Simulation summary

TaIr (I41/amd, No. 141), (101) slab, thickness t = 10.6 Å | mBEEF | work function Φ: 4.93 eV
CaPtAl (Pnma, No. 62), (100) slab, thickness t = 3.5 Å | GGA-PBEsol | work function Φ: 3.60 eV
YTe2 (P4/nmm), (100) surface, 6.6 Å film | GGA-PBEsol | work function Φ: 4.60 eV
RhPd, (0001) slab, t_film ≈ 9 Å, surface ∥ parent {0001}_hex, Ni replacing the outermost Pd | PBEsol+SOC | work function Φ: 4.96 eV
GdPdIn (P-62m, No. 189), (10-10) slab, thickness t = 6.6 Å | PBEsol+SOC | work function Φ: 3.10 eV
Nb5In2 (C2/m, No. 12), (100) slab, thickness t = 9.9 Å | GGA-PBEsol | work function Φ: 3.79 eV
CoPd2Al3 (P4/mmm, No. 123), (110) slab, thickness t = 8.2 Å | r²SCAN | work function Φ: 4.88 eV
Ti3Fe4Ga (P4/mmm, No. 123), (110) slab, thickness t = 10.3 Å | SOGGA | work function Φ: 4.59 eV
TaMoS4 (Pmma, No. 51), 2D form, 3 ML | r²SCAN | work function Φ: 6.14 eV
Pd8Sn (I4/mmm), (110) surface, 5.9 Å film | HSE06 | work function Φ: 4.92 eV
LuCu2Si2 (I4/mmm, No. 139), (100) slab, thickness t = 3.9 Å | HSEsol+SOC | work function Φ: 4.20 eV
CaGa4 (C2/m), (010) surface, 6.1 Å film | GGA-PBEsol | work function Φ: 3.68 eV
Co3GaAl2 (P4/mmm, No. 123), (110) slab, thickness t = 6.0 Å | GGA-PBEsol | work function Φ: 4.92 eV
Y5PdCu4 (P4/mmm, No. 123), (110) slab, thickness t = 9.7 Å | r²SCAN | work function Φ: 3.23 eV
MgZr2N3 (Pnma, No. 62), (001) slab, thickness t = 9.5 Å | HSEsol | work function Φ: 2.45 eV
NbInS2 (P-6m2, No. 187), (11-20) slab, thickness t = 9.8 Å | HSE12s | work function Φ: 4.33 eV